Cd$_{3}$Na$_{2}$Te$_{4}$ [#215] was studied in WC, where its electron effective mass equals 0.10 m_e. Al$_{2}$GaInN$_{4}$ [#111] was studied in PBE+D3(BJ), where its electron effective mass equals 0.21 m_e. Within PBE, Ti$_{2}$ZrBa$_{3}$O$_{9}$ [#38] (+2% equibiaxial strain in (100)) is found to have an electron effective mass of 0.90 m_e. AlGaInN$_{3}$ [#8] was studied in PBEsol, where its electron effective mass equals 0.16 m_e. Within PBEsol, SrAl2TiO6 [R32] (at 3 GPa) (remark: doubtful) is found to have an electron effective mass of 1.76 m_e. cubic Rb$_2$KAsF$_6$ [Fm$\bar{3}$m] (in the Rb$_2$KInF$_6$ lattice) was studied in r2SCAN (remark: doubtful), where its electron effective mass equals 1.30 m_e. Within PBEsol, defect chalcopyrite Ga$_{2}$ZnS$_{4}$ (-0.5% uniaxial strain parallel to [100]) is found to have an electron effective mass of 0.22 m_e. Within LAK, Pb$_{5}$SSe$_{2}$Te$_{2}$ [#160] (remark: doubtful) is found to have an electron effective mass of 0.17 m_e. Within LDA, RbOH [#11] (+1.5% equibiaxial strain in (010)) is found to have an electron effective mass of 0.40 m_e. Ti$_{3}$Bi$_{4}$O$_{12}$ [#12] was studied in PBE, where its electron effective mass equals 0.63 m_e. Within TPSS, B$_{3}$Al$_{2}$Sb$_{5}$ [#5] is found to have an electron effective mass of 0.30 m_e. A sheet of MoWS$_{4}$ was studied in GFN1-xTB (tight binding), where its electron effective mass equals 0.49 m_e. In experiments on unstrained InGaZnO4 (amorphous), the electron mass is 0.34 m_e. InGaZnO4 [R3m] (-1.5% biaxial strain in the (0001) plane) was studied in PBE, where its electron effective mass equals 0.19 m_e. InBN$_{2}$ [#59] was studied in LDA, where its electron effective mass equals 0.25 m_e. Within LAK, NiTiSi [#216] is found to have an electron effective mass of 1.00 m_e. Within PBEsol, ZnMgSi$_{2}$O$_{6}$ [#8] (+2% uniaxial strain parallel to [010]) is found to have an electron effective mass of 0.38 m_e.